DFT results

MoP (molybdenum monophosphide) (P6_3/mmc, hexagonal) by r²SCAN -> DOS within ~0.2 eV of EF 0.420 states/eV per atom
TiRhCuAl (F-43m, cubic) by AM05 -> theoretical band-gap energy 0.00 eV